Calculated properties

Formula	Symmetry	Method	Remark	ΔE_mix vs. P3m1 Li3LaCS and P3m1 Li3LaCSe [meV atom⁻¹]
Li6La2C2SeS	Cm	r²SCAN	doubtful: it includes the strain energy of another functional's geometry	2.754